Simulation summary

Formula & Symmetry & Case & Theory & Remark & Result \\
\hline
HCuOF & P2₁/c, no. 14 & - & DFT-r2SCAN & - & largest local spin magnetic moment μ_spin 0.720 Bohr magnetons \\
Sr₄IrRuO₈ & Cmmm, no. 65 & - & DFT-HSE06 & - & largest local spin magnetic moment μ_spin 1.511 Bohr magnetons \\
NiNbO₄ & I4₁md, no. 109 & (100) surface, 9.8 Å thin film & HISS & - & largest local spin magnetic moment μ_spin 1.663 Bohr magnetons \\
RbKTlFeO4 & I-4 & - & PBEsol+U & not the ground state & largest local spin magnetic moment μ_spin 3.672 Bohr magnetons; mixing enthalpy with respect to I-4 K₂TlFeO₄ and I-4 Rb₂TlFeO₄ 9.381 meV atom⁻¹ \\